When a surface Cu atom (bonded to 9 Cu, and to C and Cr of the adsorbate; level with the adsorbate-free surface's top heavy atom; one of 2 alike) beside reacted Cr(CO)6 (split into C5CrO5 (on Cu) and CO (on Cu)) on adsorbate-free Cu(111) (coverage 1.14 per nm²) is calculated with PBEsol ΔSCF on r2SCAN+rVV10 geometries (remark: its lab check passed, but had no case like this; other products may be lower), the BE(Cu 2p3/2) relative to the Fermi edge with single-line experimental calibration is 932.77 eV and the Cu 2p3/2 BE shift from the substrate signal is -0.04 eV.